1. HfNbC2 (R-3m): r²SCAN net magnetic moment μ 0.0 μB per atom